orthorhombic Al4GaIn2Sb7 (No. 44); GGA-PBE (remark: doubtful: the gap is so narrow that the bands may be inverted); average electron effective mass: 0.03 m0
Hf2S2SeTe, two-dimensional (2D) nanosheet; r²SCAN; E_vac − E_CBM: 4.9 eV